{"compound": "CaZrSiO5", "space_group": "P-1", "method": "r2SCAN meta-GGA", "volume [Å³ per atom]": 12.8}